Within HSE06, a molybdenum interstitial defect (Mo_i) in C-type dysprosium(III) oxide is found to have a d_NN(Mo–O) at q = 0 of 2.29 Å. A molybdenum interstitial defect (Mo_i) in hafnium dioxide (HfO2) [Pca21, orthorhombic] was studied in HSE06, where its d_NN(Mo–O) at q = +6 equals 1.80 Å, its d_NN(Mo–O) at q = +5 equals 1.84 Å, its d_NN(Mo–O) at q = +4 equals 1.92 Å, its d_NN(Mo–O) at q = +3 equals 2.00 Å, its d_NN(Mo–O) at q = +2 equals 2.02 Å and its d_NN(Mo–O) at q = +1 equals 2.06 Å. Within r2SCAN, a molybdenum interstitial defect (Mo_i) in alpha-quartz germanium oxide [P3121, trigonal] is found to have a d_NN(Mo–O) at q = +6 of 1.73 Å, a d_NN(Mo–O) at q = +5 of 1.80 Å, a d_NN(Mo–O) at q = +4 of 1.85 Å, a d_NN(Mo–O) at q = +3 of 1.75 Å, a d_NN(Mo–O) at q = +2 of 1.70 Å and a d_NN(Mo–O) at q = +1 of 1.68 Å. Within HSE06, a molybdenum substitutional on titanium (MoTi) in PZT 50/50 (Pb2ZrTiO6) [R3m, rhombohedral] (remark: this charge state isn't settled) is found to have a d_NN(Mo–O) at q = -4 of 2.08 Å and an off-center displacement of Mo (charge state -4) of 0.20 Å.